| crystal | space group | case | method | remark | result |
|---|---|---|---|---|---|
| initially bare tetragonal SrTiO3(001), SrO-ended, after adsorbing 5.0 HCl per nm² | - | removal of one surface atom as SrCl2(g), 1.21 nm² cell | r2SCAN+rVV10 | not checked against measurements; a rebuilt layer, which a real surface needn't reach; an upper bound | removal energy at the easiest site found, with any ligands taken from the surface 4.26 eV |
| AlN(10-10), with one OH on each top Al and one H on each top N | - | W atom (in F5W; bonded to 5 F, and to O of the surface) of the adsorbed product of the step O-H* + WF6 → O-WF5* + HF, coverage 1.08 per nm² | PBEsol ΔSCF on r2SCAN+rVV10 geometries | not checked against measurements; the surface is metastable, as it has a lower form; the product may have lower forms; less sure, as electrons probably drifted into a level that the hole pulls down; less sure for a transition metal in a compound | W 4f7/2 core-level shift with respect to W bound to 6 F atoms in gaseous WF6 -3.37 eV |
| cleavage of CH3CH(CH3)OH* into CH3CH(CH3)O* and H* on the (111) face of iridium predosed with 2.5 Me-amd per square nanometre | - | 1.61 nm² cell, Me-amd: N,N'-dimethylacetamidinate | harmonic transition-state theory on RPBE//rev-vdW-DF2 | may be too fast, as any rise to the separated fragments isn't counted; the reactant is unbound in this method, so this means little | log10(k1/s⁻¹), forward step, T = 200 °C 1.9; log10(k1/s⁻¹), forward step, T = 300 °C 3.6; log10(k1/s⁻¹), forward step, T = 400 °C 4.8 |
| As-terminated GaAs(001)/Al2O3 heterostructure | - | As dangling bond (backed by two Ga) (charge +1; 0.8 Å into the GaAs from the interface; nearest its centre are As at 0.0 Å, Ga at 2.5 Å and As at 2.5 Å) in a stack | PBEsol on HSE06 geometries | atoms' shifts narrowly missed their lab check; one small model of the interface | initial-state contribution to the defect-induced As 3d binding-energy shift of an atom 4.0 Å from the defect's center 0.20 eV; initial-state contribution to the defect-induced As 3d binding-energy shift of an atom 4.2 Å from the defect's center 0.19 eV; initial-state contribution to the defect-induced Al 2p binding-energy shift of an atom 4.2 Å from the defect's center 0.25 eV; initial-state contribution to the defect-induced Ga 2p binding-energy shift of an atom 4.2 Å from the defect's center 0.40 eV; initial-state contribution to the defect-induced Al 2p binding-energy shift of an atom 4.3 Å from the defect's center 0.17 eV |
| aqueous cleavage of the Si-O bond of Si-OH at a bridgehead of the cage Si(OSiH2O)3SiH (a cluster model of SiO2) by water (helped by H3PO4) | - | 3 additional explicit water molecules, 1 M etchant, associative mechanism | ωB97M-V/SMD//B3LYP-D4 | this method missed its lab check; the change with temperature is unreliable | Δ‡G at 80 °C (greatest increase from the reactants or any preceding local minimum) 92.3 kJ mol⁻¹; decadic logarithm of the Eyring–Polanyi rate per bond in s⁻¹ at 80 °C with etchant at 1 mol dm⁻³ -0.8; Δ‡G at 160 °C (greatest increase from the reactants or any preceding local minimum) 111.1 kJ mol⁻¹; decadic logarithm of the Eyring–Polanyi rate per bond in s⁻¹ at 160 °C with etchant at 1 mol dm⁻³ -0.4 |
| amorphous In-Zn mixed oxide with a molar In-to-Zn ratio of 1:5 | - | Zn atom (neighbours O at 1.94, 1.95 and 1.99 Å; H at 1.63 Å; nearest metal Zn at 3.00 Å; 1.64 Å from the defect) at an O vacancy holding two H (charge 0; as two H on metals; the missing O was bonded to 4 Zn; nearest metals Zn at 1.9 Å, Zn at 1.9 Å, Zn at 2.3 Å, Zn at 2.4 Å and Zn at 3.1 Å) | HSE06 on r2SCAN geometries | such values missed their lab check; a learned potential made the glass | QCC C_Q for Zn-67 16.3 MHz; asymmetry ηQ of the quadrupole coupling tensor 0.15 |
| bare Ta(110) | - | ordered monolayer of the phosphonic acid C8H19O3P (R-PO(OH)2 → RPO3H* + ½ H2, R = octyl) | rev-vdW-DF2 | not checked against measurements; a small difference, which magnifies errors | incremental reaction energy per added molecule (3.72 → 4.35 nm⁻², negative if exothermic) -3.3 eV; incremental reaction energy per added molecule (4.35 → 5.21 nm⁻², negative if exothermic) -3.1 eV |
| OH-terminated Si(111) (one OH per surface Si atom) | - | gain peak (mostly the O-H stretch of OH bonded to Hf and Si; the higher in wavenumber of 2 such) in the infrared difference spectrum (after less before, reacting groups only, field normal to the surface, 20 cm-1 line width) of the step O-H* + HfCl4 → O-HfCl3* + HCl, cell area 1.2 nm² | r2SCAN+rVV10 | an idealized termination; the product may have lower forms | ω_harm 3691 1/cm |
| amorphous HfO2 with 6.7 OH per nm² | - | band of the bend of OH bonded to two Hf (mixed with the symmetric Hf-O stretch of OH bonded to two Hf; the 6th highest in wavenumber of 6 such; 2 modes per cell), 1.2 nm² cell | rev-vdW-DF2 | not checked against measurements; one small patch, and a learned potential made the glass; less sure, as it couples to atoms that were held | per-cell infrared absorption intensity for light polarized normal to the surface 19 km/mol |
| Sb at the Σ9 (221)[1-10] symmetric tilt grain boundary in bcc Mo | - | substituting on the most open Mo site, one solute atom per 0.89 nm² | r2SCAN | this method missed its lab check | ΔE_seg (bulk Mo substitutional reference, negative = exothermic segregation) -1.12 eV |
| Cl at the Σ3 (111)[1-10] symmetric tilt grain boundary (coherent twin) in fcc Rh | - | substituting for Rh, 3.2 solute atoms per nm² | LAK + Landauer transport | the same calculation in r2SCAN missed its lab check on pure metals' clean boundaries; may not be converged | increase in resistance-area product over the clean boundary 0.195 fΩ m²; ASR (area-specific resistance) 0.262 fΩ m²; mean probability of electron backscattering at the interface 36.9 %; ballistic Landauer conductance per unit area 1.409 ×10¹⁵ S/m² |
| pristine NiO(100) surface | - | ligand transfer O* + CCl4 → O-CCl3* + Cl*, which hands Cl to a top Ni atom (originally bonded to 5 O), 1.38 nm² surface cell | HSE06-D3(BJ)//r2SCAN+rVV10 | not checked against measurements; other bonds change too | reaction energy from the separated reactants to the product -0.33 eV |
| amorphous In2O3 | - | O atom (bonded to 4 In at 2.12 to 2.38 Å), quenched, defect-free, sample ID 5 | r2SCAN with semicore states | such values missed their lab check; a learned potential made the glass | oxygen-17 quadrupolar coupling C_Q -1.98 MHz |
| 4H-silicon carbide | P63mc | nitrogen interstitial, polytype 4H, defect charge -1, defect conc. 1E20/cm3, excl. free-carrier scattering, directional avg. | r2SCAN + T-matrix and Boltzmann transport | this method missed its lab check on dopants that give free carriers; the defect's scattering is probably a little low | κL reduction at 300 K 56 %; additional thermal resistivity at 300 K 3.0 m K/kW |
| a-In–Ga–Zn–O with cation ratio In:Ga:Zn = 10:1:1 | - | O atom (bonded to 3 In and 1 Zn; 2.93 Å from the defect) at an O vacancy (charge 0; the missing O was bonded to 4 In; nearest metals In at 1.4 Å, In at 2.1 Å, In at 2.2 Å, In at 2.5 Å and In at 3.8 Å) | r2SCAN | such values missed their lab check; a learned potential made the glass; it may ionize in a larger cell | oxygen-17 quadrupolar coupling C_Q 2.28 MHz; asymmetry ηQ of the quadrupole coupling tensor 0.40 |
| alpha-Al2O3 | R-3c | N on O's site next to interstitial Cu, charge -1, spin 1/2, about C1 symmetry, nucleus: O with 4 Al at 1.81 to 2.08 Å and 1 Cu at 2.29 Å, 2.08 Å from the atom with the most spin | r2SCAN on HSE06 geometries | this charge is never the stable one; in a test radical the isotropic part was over 25% off the all-electron value | ¹⁷O A_iso -146 MHz; ¹⁷O dipolar hyperfine coupling T (A∥ = a_iso + 2T) -13.1 MHz |